Calculated properties

Crystal & Case & Theory & Remark & Thermodynamic transition level ε(+2/+1) relative to the 4H-SiC valence band maximum [eV] & Thermodynamic transition level ε(+1/0) relative to the 4H-SiC valence band maximum [eV] & Thermodynamic transition level ε(0/-1) relative to the 4H-SiC valence band maximum [eV] & Thermodynamic transition level ε(-1/-2) relative to the 4H-SiC valence band maximum [eV] \\
\hline
C vacancy near the interface of a SiO2 layer on 4H-SiC(1-100) & 3.7 Å into the 4H-SiC from interface 1, at a site bonded to 4 Si & r2SCAN & one site in one model; the same calculation in HSE06 missed its lab check & 0.89 & 1.31 & 2.26 & 2.44 \\